First-principles data

CuPt-ordered GaAlAs2 / r2SCAN+rVV10 (remark: doubtful: it includes the strain energy of another functional's geometry) / heat of formation -0.52 eV atom⁻¹
Ge1 Hf1 O6 Sn1 Zr1 in No. 160 / MACE-MPA-0 (machine-learned potential) / heat of formation -2.62 eV atom⁻¹
Al1 B1 C1 S1 in No. 156 / rVV10 / heat of formation 0.10 eV atom⁻¹
S5 Sb1 Ta1 in No. 6 / PBE / heat of formation -0.38 eV atom⁻¹
Nb1 Si4 Ti2 Zr1 in No. 65 / PET-OMat-S (machine-learned potential) / heat of formation -0.48 eV atom⁻¹
Cu2 O6 Te1 V2 in No. 12 / PBE+U / heat of formation -1.62 eV atom⁻¹
Hf3 N5 W2 in No. 166 / MACE-MPA-0 (machine-learned potential) / heat of formation -1.08 eV atom⁻¹
Al10 Nb1 W1 in No. 149 / MACE-MPA-0 (machine-learned potential) / heat of formation -0.21 eV atom⁻¹
Fe2 Ni1 Sm1 in No. 166 / PBE / heat of formation -0.08 eV atom⁻¹
Co4 Cr3 Cu1 O12 in No. 204 / PBE+U / heat of formation -1.34 eV atom⁻¹
Hf1 N2 Ti1 in No. 123 / LAK (remark: doubtful: it includes the strain energy of another functional's geometry) / heat of formation -1.79 eV atom⁻¹
Ge1 Pt6 Si2 in No. 174 / SCAN (remark: doubtful: it includes the strain energy of another functional's geometry) / heat of formation -0.63 eV atom⁻¹
Co1 Cu1 Ga2 in No. 31 / PBEsol (remark: doubtful: it includes the strain energy of another functional's geometry) / heat of formation -0.15 eV atom⁻¹
Ir1 Pd1 Si2 in No. 31 / WC (remark: doubtful: it includes the strain energy of another functional's geometry) / heat of formation -0.68 eV atom⁻¹
Sc2Ga in P63/mmc / PBEsol / heat of formation -0.52 eV atom⁻¹
F6 Hg2 Mg2 O1 in No. 59 / PBEsol / heat of formation -2.30 eV atom⁻¹